Q: What does HSEsol give for a 2D slab of zirconium(IV) sulfide (strained -1.5% along both in-plane axes)?
A: The theoretical band-gap energy is 1.81 eV.

Task: estimate the GGA-PBEsol result for Na3TaSe4 (I-43m).
Answer: theoretical band-gap energy 1.59 eV